crystal & space group & functional & result \\
\hline
Y2In3Ge & Pmm2 & r2SCAN & absorptive part of the interband relative permittivity at 0.5 eV 67; absorptive part of the interband relative permittivity at 0.75 eV 34; absorptive part of the interband relative permittivity at 1 eV 32; absorptive part of the interband relative permittivity at 1.25 eV 32; absorptive part of the interband relative permittivity at 1.5 eV 32; absorptive part of the interband relative permittivity at 2 eV 23 \\
Au4Ca4Sr3 & Immm & r2SCAN & elastic shear modulus 12.3 GPa; Young's modulus 33.2 GPa; Poisson's ratio σ 0.34; D_calc 5.93 g/cm3; K 35.5 GPa; universal anisotropy 0.52 \\
Rh9NiMn2 & P4/mmm & r2SCAN & calculated energy gap 0.00 eV \\
ZnCoFe14 & Cmmm & r2SCAN & (ρλ)_max (worst transport axis) 12.5 ×10⁻¹⁶ Ω m²; spin polarisation of the current 63 % \\
HgYRbS3 & Cmcm & r²SCAN+SOC & valence-band spin splitting 0.00 meV; linear-in-k valence-band spin-splitting parameter 0.00 eV Å; spin splitting Δ_CB 0.00 meV; SOC-induced spin-splitting parameter α (conduction band) 0.00 eV Å \\
Ti2MnTe6 & P-3m1 & r²SCAN+rVV10 & ħω_p 2.71 eV; square root of the mean-square Fermi velocity 3.89 ×10⁵ m/s; ρλ 29.2 ×10⁻¹⁶ Ω m²; ω_p,min 1.67 eV; maximum plasma energy ħω_p 3.10 eV; best-axis ρλ 21.8 ×10⁻¹⁶ Ω m² \\
Mg3ZrIr4 & Im-3m & r2SCAN & ΔH_f -0.60 eV atom⁻¹ \\
WScAcO6 & P-31c & r²SCAN+SOC & valence-band spin splitting 0.00 meV; linear-in-k valence-band spin-splitting parameter 0.00 eV Å; spin splitting Δ_CB 0.00 meV; SOC-induced spin-splitting parameter α (conduction band) 0.00 eV Å \\
CdNi4Nd & F-43m & r2SCAN & non-4f contribution to the total magnetic moment 0.73 μB per formula unit; magnetization excluding 4f moments 0.096 T; degree of spin polarisation at the Fermi energy in per cent (4f moments omitted) -45 \\
TiGa2F8 & C2/m & HSE06 & calculated energy gap 3.18 eV \\
VFr3Br6 & R-3c & r²SCAN+U+rVV10 & V 3d PDOS per atom integrated over occupied states 3.4; occupied V 3d band center relative to the valence band maximum -1.51 eV; Br 4p PDOS per atom integrated over occupied states 5.6; occupied Br 4p band center relative to the valence band maximum -1.42 eV \\
MgTlNaCl6 & P-31c & r²SCAN+rVV10 & atomic volume 24.6 A^3/atom \\
CoFeB & Pnma & r2SCAN & ħω_p 3.92 eV; square root of the mean-square Fermi velocity 3.61 ×10⁵ m/s; ρλ 13.2 ×10⁻¹⁶ Ω m²; ω_p,min 3.71 eV; maximum plasma energy ħω_p 4.10 eV; best-axis ρλ 11.3 ×10⁻¹⁶ Ω m² \\
NaCsBr2 & P4/nmm & HSE06 & calculated E_g (direct) 5.43 eV; calculated band gap including spin-orbit coupling 5.24 eV \\
Ga2LaGe & P4/mmm & r2SCAN & ħω_p 6.80 eV; square root of the mean-square Fermi velocity 9.20 ×10⁵ m/s; ρλ 10.6 ×10⁻¹⁶ Ω m²; ω_p,min 6.63 eV; maximum plasma energy ħω_p 7.12 eV; best-axis ρλ 9.77 ×10⁻¹⁶ Ω m² \\
Na2Cs2B10O17 & C2/c & r2SCAN & bulk modulus 37 GPa \\